DFT-r2SCAN run on Magnéli phase tetratitanium heptoxide, substitutional niobium on the titanium site (site 4 of 4), 1/16 substitution finished: lattice parameter along the a axis = 5.589 Å, cell length b = 6.965 Å, c-axis lattice parameter = 7.103 Å, mean distance between the dopant and its 6 nearest neighbours = 2.066 Å, relative change in mean atomic volume = 0.807 %
DFT-PBEsol run on CrWN2 in Cm finished: lattice parameter along the a axis = 4.909 Å, cell length b = 2.875 Å, c-axis lattice parameter = 5.509 Å
DFT-r2SCAN run on BaSrPtGe in R3m (remark: doubtful: the k-mesh, or the interpolation on it, may be too coarse) finished: lattice parameter along the a axis = 4.460 Å, c-axis lattice parameter = 25.52 Å
r2SCAN+rVV10 run on Mo2SSe2Te in R3m finished: lattice parameter along the a axis = 3.329 Å, c-axis lattice parameter = 39.38 Å
r2SCAN+D3(BJ) run on Bi4Se2S in C2/m finished: lattice parameter along the a axis = 7.320 Å, cell length b = 4.226 Å, c-axis lattice parameter = 13.76 Å, crystal density = 8.133 g cm⁻³, mean distance to the closest neighbouring atom = 2.926 Å, average distance between Se and its 3 nearest neighbours = 2.876 Å; vs experiment: Bi4Se2S (laitakarite, R-3m): density 8.28 g/cm³
DFT-r2SCAN run on InSbSe3, sheet finished: lattice parameter along the a axis = 3.946 Å, cell length b = 6.927 Å, height difference Δz between the highest and lowest atoms = 6.942 Å
DFT-r2SCAN run on W5NbTa2 in P2/m, substitutional hafnium on the tantalum site (next to 2 Nb, 2 Ta and 4 W), 25% Hf doping finished: lattice parameter along the a axis = 2.807 Å, cell length b = 9.092 Å, c-axis lattice parameter = 5.310 Å, mean distance between the dopant and its 8 nearest neighbours = 2.816 Å, relative change in mean atomic volume = 0.953 %
DFT-r2SCAN run on CuKCs4O2Se in P4/mmm, substitutional bromine on the selenium site, 1/4 substitution finished: lattice parameter along the a axis = 5.967 Å, c-axis lattice parameter = 8.756 Å, mean distance between the dopant and its 12 nearest neighbours = 4.068 Å, relative change in mean atomic volume = 0.649 %
DFT-PBEsol run on ZnPdHo2 in P4/mmm finished: lattice parameter along the a axis = 3.508 Å, c-axis lattice parameter = 6.886 Å, crystal density = 9.830 g cm⁻³, mean distance to the closest neighbouring atom = 3.007 Å, shortest interatomic distance d_min = 2.995 Å
DFT-r2SCAN run on V2Sc2O7 in C2/m, substitutional sulfur on the oxygen site (2-fold site), 3.57% S doping finished: lattice parameter along the a axis = 6.431 Å, cell length b = 8.887 Å, c-axis lattice parameter = 5.093 Å, mean distance between the dopant and its 2 nearest neighbours = 2.335 Å, relative change in mean atomic volume = 2.037 %
DFT-r2SCAN run on δ-AuSn in P63/mmc, Zr substituting for Sn, 1 in 16 finished: lattice parameter along the a axis = 4.349 Å, c-axis lattice parameter = 5.605 Å, mean distance between the dopant and its 6 nearest neighbours = 2.836 Å, relative change in mean atomic volume = -0.213 %
DFT-r2SCAN run on Sr2ZnNBi in P21/m finished: lattice parameter along the a axis = 7.185 Å, cell length b = 4.248 Å, c-axis lattice parameter = 8.957 Å
DFT-HSE06 run on CdScCsCl6 in P312 finished: lattice parameter along the a axis = 6.760 Å, c-axis lattice parameter = 7.754 Å, crystal density = 2.722 g cm⁻³, mean distance to the closest neighbouring atom = 2.631 Å, shortest interatomic distance d_min = 2.503 Å
DFT-r2SCAN run on Ga7AlAs8 in P3m1, Fe substituting for Ga (site 2 of 7), 1 in 21 finished: lattice parameter along the a axis = 3.995 Å, c-axis lattice parameter = 26.34 Å, mean distance between the dopant and its 4 nearest neighbours = 2.430 Å, relative change in mean atomic volume = -0.077 %
r2SCAN+D3(BJ) run on 6R-tantalum diselenide, substitutional sulfur on the selenium site (site 2 of 4), 1/16 substitution finished: lattice parameter along the a axis = 3.460 Å, c-axis lattice parameter = 37.66 Å, mean distance between the dopant and its 3 nearest neighbours = 2.437 Å, relative change in mean atomic volume = -0.841 %
DFT-r2SCAN run on double perovskite strontium aluminum tantalate, substitutional manganese on the tantalum site, 1/4 substitution finished: lattice parameter along the a axis = 7.751 Å, mean distance between the dopant and its 6 nearest neighbours = 1.920 Å, relative change in mean atomic volume = -1.651 %
DFT-HSE06 run on LiH2AsOF6 in Imma, Mn substituting for Li, 1 in 4 finished: lattice parameter along the a axis = 7.755 Å, cell length b = 10.66 Å, c-axis lattice parameter = 6.351 Å, mean distance between the dopant and its 6 nearest neighbours = 2.149 Å, relative change in mean atomic volume = 3.707 %
DFT-r2SCAN run on Tl2GeSe3 in P-1, V substituting for Ge, 1 in 6 finished: lattice parameter along the a axis = 6.995 Å, cell length b = 7.115 Å, c-axis lattice parameter = 8.794 Å, mean distance between the dopant and its 4 nearest neighbours = 2.339 Å, relative change in mean atomic volume = 0.160 %
DFT-r2SCAN run on TiScO in P4/nmm finished: lattice parameter along the a axis = 3.158 Å, c-axis lattice parameter = 7.973 Å
DFT-r2SCAN run on Al3Co2 in I4/mmm, substitutional zinc on the cobalt site, 1/10 substitution finished: lattice parameter along the a axis = 2.962 Å, c-axis lattice parameter = 14.18 Å, mean distance between the dopant and its 8 nearest neighbours = 2.571 Å, relative change in mean atomic volume = 2.165 %
DFT-PBEsol run on Cu2SeS in P2_1 finished: lattice parameter along the a axis = 3.899 Å, cell length b = 7.530 Å, c-axis lattice parameter = 5.138 Å, crystal density = 5.668 g cm⁻³, mean distance to the closest neighbouring atom = 2.255 Å, average distance between Se and its 4 nearest neighbours = 2.382 Å
DFT-r2SCAN run on Pt8W in I4/mmm, substitutional palladium on the platinum site (next to 10 Pt and 2 W), 1/24 substitution finished: lattice parameter along the a axis = 8.379 Å, c-axis lattice parameter = 3.909 Å, mean distance between the dopant and its 12 nearest neighbours = 2.771 Å, relative change in mean atomic volume = -0.159 %
DFT-r2SCAN run on Cr2YSrO8 in I-4m2, substitutional manganese on the chromium site (site 2 of 2), 1/6 substitution finished: lattice parameter along the a axis = 7.314 Å, c-axis lattice parameter = 6.303 Å, mean distance between the dopant and its 4 nearest neighbours = 1.684 Å, relative change in mean atomic volume = 0.151 %
DFT-r2SCAN run on Pd2PtFe3 in Pmmm finished: lattice parameter along the a axis = 2.722 Å, cell length b = 3.726 Å, c-axis lattice parameter = 8.156 Å
DFT-PBEsol run on Co3Rh in P6_3/mmc finished: lattice parameter along the a axis = 5.079 Å, c-axis lattice parameter = 4.059 Å, crystal density = 10.24 g cm⁻³, mean distance to the closest neighbouring atom = 2.475 Å, shortest interatomic distance d_min = 2.455 Å
DFT-r2SCAN run on CrNbB2 in Pm finished: lattice parameter along the a axis = 3.126 Å, cell length b = 3.032 Å, c-axis lattice parameter = 4.454 Å, crystal density = 6.994 g cm⁻³, mean distance to the closest neighbouring atom = 2.039 Å, average distance between Nb and its 7 nearest neighbours = 2.349 Å
DFT-r2SCAN run on GaInBAs3 in Imm2, substitutional germanium on the arsenic site (next to 2 B), 1/15 substitution finished: lattice parameter along the a axis = 3.790 Å, cell length b = 3.854 Å, c-axis lattice parameter = 17.36 Å, mean distance between the dopant and its 2 nearest neighbours = 2.181 Å, relative change in mean atomic volume = -0.265 %
DFT-r2SCAN run on In5N3As2 in R-3m finished: lattice parameter along the a axis = 3.509 Å, c-axis lattice parameter = 46.36 Å, crystal density = 7.717 g cm⁻³, mean distance to the closest neighbouring atom = 2.500 Å, shortest interatomic distance d_min = 2.386 Å
DFT-r2SCAN run on CaB2GeO6 in R-3 finished: lattice parameter along the a axis = 4.708 Å, c-axis lattice parameter = 15.63 Å
DFT-r2SCAN run on AlGa3P3As in Pmm2, substitutional zinc on the aluminum site, 1/4 substitution finished: lattice parameter along the a axis = 3.872 Å, cell length b = 3.896 Å, c-axis lattice parameter = 11.06 Å, mean distance between the dopant and its 4 nearest neighbours = 2.391 Å, relative change in mean atomic volume = -0.249 %
DFT-r2SCAN run on AlMo3V3 in P-1 finished: lattice parameter along the a axis = 5.332 Å, cell length b = 6.638 Å, c-axis lattice parameter = 6.716 Å, crystal density = 7.677 g cm⁻³, mean distance to the closest neighbouring atom = 2.598 Å, shortest interatomic distance d_min = 2.546 Å
DFT-r2SCAN run on Ir2Ru3Cu3 in P-3m1 finished: lattice parameter along the a axis = 5.361 Å, c-axis lattice parameter = 8.494 Å, crystal density = 13.79 g cm⁻³, mean distance to the closest neighbouring atom = 2.589 Å, average distance between Ir and its 12 nearest neighbours = 2.661 Å